| formula | symmetry | theory | remark | energy of mixing ΔE_mix (reference states: TaB and NbB, both in space group Fm3̄m) [meV/atom] |
|---|---|---|---|---|
| TaNb3B4 | Pm-3m | LAK | doubtful: it includes the strain energy of another functional's geometry | 0.823 |